Calculated properties

Task: estimate the DFT (LDA) result for wurtzite Ga0.75Sc0.25N with Gd on 12.5% of the cation sites (stress-free, one quasi-random Ga30Sc12Gd6N48 cell, single domain) (remark: not checked against measurements).
Answer: elastic tensor component C11 255 GPa, elastic tensor component C12 145 GPa, elastic tensor component C13 125 GPa, elastic tensor component C33 201 GPa and elastic tensor component C44 72 GPa

Task: estimate the HISS result for a Si dangling bond (backed by three C) near the interface of SiO2 on 4H-SiC(1-100) (0.4 Å into the 4H-SiC from interface 2) (remark: one site in one model; shallow levels aren't counted; a nearby site is lower; a lower state of another sort isn't counted).
Answer: equilibrium defect charge at EF − EV = 0, referenced to the 4H-SiC valence band 1 e and stable defect charge in the n-type limit (EF = E_CBM) of 4H-SiC -1 e

Q: What does CCSD(T)//ωB97X-D3(BJ) give for the gas-phase dissociative electron attachment e⁻ + RuH(CO)3 → Ru(CO)3⁻ + H (remark: not checked against measurements)?
A: The thermochemical reaction threshold ΔE(0 K) is 0.75 eV.

Q: What does DFT-PBEsol give for off-center N_Si in molybdenum silicide (MoSi₂) in I4/mmm, No. 139 (remark: not checked against measurements)?
A: The formation energy above that of the most favorable N site, at the Mo-rich extreme where the formation energy of a native defect falls to zero is 0.00 eV, the formation energy above that of the most favorable N site, at the Si-rich extreme where the formation energy of a native defect falls to zero is 3.98 eV and the relative formation energy of N (most stable site = 0) at chemical potentials midway between the two limits is 0.24 eV.

Q: What does HSE06 on r2SCAN geometries give for an O atom (neighbours Ga at 1.83 Å (which has 4 O), In at 1.98 Å (5 O), In at 2.13 Å (6 O); 1.99 Å from the defect) at an O vacancy (charge +1; the missing O was bonded to 1 In, 1 Ga and 2 Zn; nearest metals Zn at 1.9 Å, Zn at 1.9 Å, Ga at 2.0 Å, In at 2.4 Å and In at 3.3 Å) in amorphous In-Ga-Zn oxide (In:Ga:Zn = 2:3:1) (remark: a learned potential made the glass; the structure isn't a minimum in HSE06; this form is never the stable one in HSE06)?
A: The integrated s spin density within the atom's PAW sphere is 0.004 electrons and the on-site p spin magnetisation within the PAW radius is 0.046 electrons.

Q: What does rev-vdW-DF2 with spin-orbit coupling give for a 5-layer stack of WSe2 in AbA CaC BcB AbA BaB stacking (sites lettered from the bottom, anions in capitals) (remark: not checked against measurements)?
A: The difference in mean electrostatic potential at the atomic sites (layer 2 minus layer 1, counted from the bottom) is 61.3 mV, the difference in mean electrostatic potential at the atomic sites (layer 3 minus layer 2, counted from the bottom) is 53.0 mV, the difference in mean electrostatic potential at the atomic sites (layer 4 minus layer 3, counted from the bottom) is 51.6 mV and the difference in mean electrostatic potential at the atomic sites (layer 5 minus layer 4, counted from the bottom) is -8.8 mV.

Task: estimate the harmonic transition-state theory on RPBE//rev-vdW-DF2 result for hfac ligand decomposition on Rh(211) (hfac* → CF₃C(O)CC(CF₃)O* + H*) (hfac: hexafluoroacetylacetonate).
Answer: log10 of the forward rate coefficient in s⁻¹ at 200 °C 8.5, log10 of the forward rate coefficient in s⁻¹ at 300 °C 9.4, log10 of the forward rate coefficient in s⁻¹ at 400 °C 10.0 and log10 of the reverse reaction rate per site in s⁻¹ at unit coverages and 300 °C 13.1

Q: What does rev-vdW-DF2 give for the reaction NH2* → NH* + H* on Ir(111) precovered with 5.8 NH per nm² (1.03 nm² cell) (remark: this method missed its lab check on clean surfaces' barriers)?
A: The reaction barrier measured from the adsorbed reactant is 1.23 eV, the Ea,rev (from separately adsorbed products) is 1.24 eV and the ETS(covered) − ETS(clean), both relative to the gas phase is 0.86 eV.

Task: estimate the DFT-r2SCAN result for the CsCl-type RuAl(110) / 3.2 O atoms per nm² / CsCl-type RuAl(110) junction (listed from the bottom up, close-packed rows parallel) (remark: this method missed its lab check; an idealized interface; it has moments that may be an artifact).
Answer: interface-stack work of separation, weakest plane 3.74 J m-2

Task: estimate the PBEsol ΔSCF on r2SCAN+rVV10 geometries result for a Cl atom (bonded to Nb; accepting 2 H bonds from N; one of 5 alike) of intact adsorbed NbCl5 on (0001)-oriented β-Si₃N₄ with surface concentrations of 6.0 × 10¹⁴ NH₂/cm² and 6.0 × 10¹⁴ NH/cm² (coverage 0.67 per nm²) (remark: its lab check passed, but had no case like this; less sure, as electrons probably drifted into a level that the hole pulls down).
Answer: Cl 2p3/2 XPS peak position on a binding-energy scale zeroed at the adsorbate-free surface's vacuum level and calibrated with one measured line 203.00 eV

Q: What does PBEsol + Landauer transport give for Zn impurity at the hcp Ru (10-13)[1-210] symmetric tilt GB (substituting for Ru, 2.25 solute atoms per nm²) (remark: the same calculation in r2SCAN missed its lab check on pure metals' clean boundaries; may not be converged)?
A: The RA_doped − RA_clean is 0.139 fΩ m², the area-specific resistance is 0.459 fΩ m², the electron reflection coefficient R (mean) is 44.5 % and the area-normalised Landauer conductance, G/A is 0.9694 ×10¹⁵ S/m².

Task: estimate the ωB97M-V/SMD//B3LYP-D4 with 12 explicit outer waters and a learned potential's vibrations result for the aqueous conversion of [Ce(C2HO4)(H2O)7]²⁺ (capped square antiprismatic, doublet, ligand bound by 2 carboxyl O, protonated at carboxyl O) to [Ce(C2HO4)(H2O)8]²⁺ (capped square antiprismatic, doublet, ligand bound by 1 carboxyl O, protonated at carboxyl O) (balanced by liquid water; ligand, in any protonation state: oxalate) (remark: not checked against measurements; unsure by about 10 kJ/mol).
Answer: standard Gibbs energy difference (products − reactants) at 25 °C 2.0 kJ mol⁻¹

Task: estimate the scalar-relativistic r2SCAN result for a pair of neutral Rb and Sr atoms in vacuum (lowest electronic state found, positive if the Sr end is positive).
Answer: dipole moment at R = 1.3 Å -0.13 D, dipole moment at R = 1.4 Å 0.07 D, dipole moment at R = 1.5 Å 0.14 D, dipole moment at R = 1.6 Å 0.11 D, dipole moment at R = 1.8 Å -0.23 D and dipole moment at R = 2 Å -2.01 D

Q: What does DFT-r2SCAN give for a tin-on-hafnium substitution in monoclinic HfO₂ in P2₁/c, No. 14?
A: The net atomic charge of Sn from Bader analysis, defect charge state 0 is 2.59 e and the net atomic charge of Sn from Bader analysis, defect charge state -2 is 1.54 e.

Q: What does r2SCAN on r2SCAN+rVV10 geometries give for the reaction Si-O + HBr → Si-Br + H-O of one molecule with one Si-O bond in Si₂₇C₁₈O₄₅H₅₄ model of organosilicate glass (SiCOH) with a methyl-to-silicon ratio of 2:3 (at one 1.63 Å bond picked for a low transition state, with the attacked Si bonded to 3 O and 1 C, and the leaving O to 2 Si at an angle of 140° to the bond) (remark: not checked against measurements; the glass is a bond-switching model)?
A: The pre-reactive complex energy relative to the separated reactants (free molecule and empty glass) is -0.12 eV.

Task: estimate the CCSD(T)//PBE0-D3(BJ) result for the gas-phase reaction Ir(EtCp)(CO)2 → Ir(CO)2 + EtCp (remark: not checked against measurements; spin-orbit coupling is treated only roughly).
Answer: BDE at 298 K 400.1 kJ mol⁻¹

Task: estimate the HISS result for hydrogen interstitial defect in amorphous In-Ga-Zn oxide of metal composition In:Ga:Zn = 3:1:2 (mean over samples) (remark: a learned potential made the glass; not checked against measurements; some of its traps are shallow in r2SCAN, and may ionise in a larger cell).
Answer: thermodynamic (+1/-1) level measured downwards from the conduction band minimum, with the site optimized separately for each charge state -0.55 eV

Q: What does r2SCAN+rVV10 give for wurtzite Zn0.67Mg0.33O with Y on 4.17% of the cation sites and compensating vacancies on 2.08% of the cation sites (stress-free, one quasi-random Zn29Mg16Y2O48 cell)?
A: The mean Born effective charge of O, ⊥ c is -1.98 e and the Z*33(O), mean, with axis 3 along c is -2.05 e.

Task: estimate the DFT-r2SCAN result for cobalt silicide (CoSi₂) in Fm-3m, No. 225 (fluorite-type structure, in shear on (001) along [110], other stresses relaxed) (remark: the structure may change to another form before the highest stress; past the first instability in r2SCAN).
Answer: change in volume when sheared to 31.5% strain 3.4 %, change in volume when sheared to 35% strain 4.4 %, change in volume when sheared to 38.5% strain 5.6 %, change in volume when sheared to 40.2% strain 6.1 % and change in volume when sheared to 42% strain 10.7 %

Task: estimate the r2SCAN+rVV10 result for WF6 adsorbed on hydroxylated β-Ga2O3(010), with 5.8 terminal OH and 5.8 bridging OH per nm² (coverage 0.73 per nm², intact) (remark: not checked against measurements; at best metastable, as a reacted form is lower in r2SCAN+rVV10; a bond of the surface opens).
Answer: E_ads (negative for stable adsorption) -1.31 eV

Q: What does r2SCAN-D4//ωB97X-D3(BJ) give for the gas-phase dissociative ionization e⁻ + SH(OEt) → S(OEt)⁺ + H + 2 e⁻ (remark: not checked against measurements)?
A: The thermochemical reaction threshold ΔE(0 K) is 11.64 eV.

Q: What does PBE0-D3(BJ)/SMD//B3LYP-D4 with no outer waters give for the aqueous conversion of [Ti(SO4)(H2O)5]²⁺ (pentagonal bipyramidal, singlet, ligand bound by 2 sulfuryl O) to [Ti(HSO4)(OH)(H2O)4]²⁺ (octahedral, singlet, ligand bound by 1 sulfuryl O, protonated at sulfuryl O) (balanced by liquid water; ligand, in any protonation state: sulfate) (remark: not checked against measurements)?
A: The standard Gibbs energy difference (products − reactants) at 25 °C is -6.8 kJ mol⁻¹.

Q: What does DFT-r2SCAN give for a Ga atom (bonded to 4 O; 3.18 Å from the defect) at interstitial H (charge -1; as H on metal; nearest metals Zn at 1.7 Å, In at 1.9 Å, Zn at 2.8 Å, Zn at 2.9 Å and Zn at 3.2 Å) in amorphous In-Ga-Zn oxide (In:Ga:Zn = 1:3:6) (remark: such values missed their lab check; a learned potential made the glass; usually not the lowest form at this charge)?
A: The gallium-71 quadrupolar coupling C_Q is -9.0 MHz and the EFG tensor asymmetry is 0.83.

Task: estimate the DFT-r2SCAN result for an O atom (bonded to 1 In, 1 Ga and 2 Zn; 3.84 Å from the defect) at an O vacancy holding two H (charge 0; as two H on metals; the missing O was bonded to 3 Ga; nearest metals Ga at 1.6 Å, Ga at 2.1 Å, Ga at 2.8 Å, Ga at 2.9 Å and Zn at 3.3 Å) in a-InGaZnO₄ model prepared by cooling at 3 K/ps (remark: such values missed their lab check; a learned potential made the glass; includes a lasting rearrangement of the glass).
Answer: oxygen-17 quadrupolar coupling C_Q -2.97 MHz and EFG tensor asymmetry 0.62

Q: What does r2SCAN+rVV10 + SOC give for indium ad-atom on a free-standing InSe sheet one layer thick (remark: a shallow level, mostly set by the cell's size; depends on the cell's size; such values missed their lab check)?
A: The charge-state transition level (+1/0) referenced to the VBM is 1.69 eV, the donor ionization energy (+1/0) is 0.35 eV and the charge-state transition energy E(+1/0) on the absolute vacuum scale is -4.55 eV.

Q: What does HSE06 on r2SCAN+rVV10 geometries give for the 180° DW on (31-40) in wurtzite-type MgTe (an IDB* with a kink every 3½ cells, whose step moves those kinks, at -3% biaxial strain across the polar axis) (remark: not checked against measurements)?
A: The domain wall energy density is 90.2 mJ/m² and the activation energy per unit area for moving the entire domain wall one step is 49.6 mJ/m².

Q: What does binary-encounter-Bethe (BEB) theory on Hartree-Fock orbitals with an ωB97M-V threshold give for gaseous MgFCl (name: chlorofluoromagnesium) (remark: not checked against measurements)?
A: The total EI cross section (100 eV) is 6.28 Å², the total EI cross section (200 eV) is 5.02 Å², the total EI cross section (500 eV) is 2.99 Å² and the total EI cross section (1000 eV) is 1.82 Å².

Task: estimate the LC-ωPBE-D3(BJ)/SMD//B3LYP-D4 result for the aqueous cleavage of the B-O bond of B(OH)2-OPO(OH)2 (a cluster model of borophosphosilicate glass) by acid hydrolysis with H3O⁺ (3 further explicit waters, etchant at 1 mol/L, an alternative to the lowest path found, associative path) (remark: this method missed its lab check; probably too high, as the hydronium must stay beside the bond).
Answer: Gibbs free energy barrier at 25 °C (largest rise from the reactants or any preceding minimum) 48.0 kJ mol⁻¹

Q: What does DFT-r2SCAN give for a Ga atom (neighbours O at 1.86, 1.89, 2.01 and 2.27 Å; nearest metal Zn at 3.00 Å; 1.81 Å from the defect) with the most spin in its sphere at an O vacancy holding one H (charge 0; as H on metal; the missing O was bonded to 2 Ga and 1 Zn; nearest metals Ga at 1.8 Å, Ga at 2.0 Å, Zn at 2.1 Å, Ga at 2.9 Å and Ga at 3.6 Å) in amorphous InGaZnO_x (In/Ga/Zn molar ratio 1/4/1) (remark: a learned potential made the glass; it may ionize in a larger cell; this form is never the stable one in HSE06)?
A: The integrated s spin density within the atom's PAW sphere is 0.191 electrons, the on-site p spin magnetisation within the PAW radius is 0.106 electrons and the l = 2 spin population in the atom's PAW augmentation sphere is -0.001 electrons.

Task: estimate the DFT-r2SCAN result for an interstitial Al atom in densified a-SiO₂ (mean over cells' lowest sites) (remark: not checked against measurements; the glass is a bond-switching model).
Answer: charge-state transition level (+3/+1) referenced to the VBM 1.94 eV and charge-state transition level (+1/0) referenced to the VBM 4.31 eV

Q: What does B2GP-PLYP-D3(BJ)//ωB97X-D3(BJ) give for the gas-phase ion-pair formation e⁻ + NEtMe → NEt⁺ (rearranged) + CH3⁻ + e⁻ (parent molecule: ethylmethylaminyl radical) (remark: not checked against measurements)?
A: The thermochemical reaction threshold ΔE(0 K) is 9.99 eV.

Q: What does r2SCAN+rVV10 give for a surface O atom (bonded to H and Al, and to Si of the adsorbate; donating an H bond to I; 0.3 Å below the adsorbate-free surface's top heavy atom) beside reacted SiI4 (split into I3Si (on O) and I (with no bond to the surface)) on amorphous Al2O3 with 7.2 OH per nm² (coverage 0.90 per nm²) (remark: one small patch, and a learned potential made the glass; the surface is metastable, as it has a lower form; other products may be lower)?
A: The d(O–H) is 1.02 Å, the d(O–Al) is 2.09 Å, the distance from surface O to the bonded Si atom of the adsorbate is 1.68 Å and the donated H-bond length (H···I) is 2.31 Å.